Simulation summary

According to SCAN+rVV10, a (110)-oriented surface of Bi$_2$SeO$_6$ (No. 68) (film 10.7 angstroms in thickness) has a calculated band gap of 3.10 eV.

At the HISS level, a (110)-oriented surface of ZnSr$_2$PAs (No. 36) (film 12.2 angstroms in thickness) shows a calculated band gap of 1.43 eV.